First-principles data

* chalcopyrite AgFeSe2: MS2 ΔEf -0.1 eV/atom